Calculated properties

In₂Ga₂AlAs₅ (Cm) by DFT-PBEsol (remark: doubtful: the gap is so narrow that the bands may be inverted) → orientationally averaged effective hole mass (harmonic average) 0.051 m0
SnGe2S3Se3 (P31m) by PBE+D3(BJ) (remark: doubtful: the gap is so narrow that the bands may be inverted) → orientationally averaged effective hole mass (harmonic average) 0.533 m0
Al5In3P2As2Sb4 (Cm) by PBE+D3 → orientationally averaged effective hole mass (harmonic average) 0.167 m0, enthalpy of mixing ΔH_mix from the Pm end members In₄PAsSb₂ and Al₄PAsSb₂ 24.59 meV atom⁻¹
HfZrSiGeO8 (I-4m2) by MS2 → orientationally averaged effective hole mass (harmonic average) 2.760 m0